Simulation summary

formula  symmetry  functional  remark  transverse acoustic velocity vT in polycrystalline form [km/s]  Debye temperature from elastic constants [K]  measured
Si-XII  -  spline MEAM (force field)  doubtful  5.546  713.0  Si (Fd-3m): transverse speed of sound = 5.5 km/s; Si (cubic, Fd-3m): Debye temperature = 645 K (single crystal)
orthorhombic Al4PAs3  Pmm2  LAK  -  3.889  452.5  -